DFT results

| formula | method | E − E_start [eV] |
|---|---|---|
| Si: the Si(001) surface with 1 P and 1 H added, structure 4461b2 | PBEsol | -1.50 |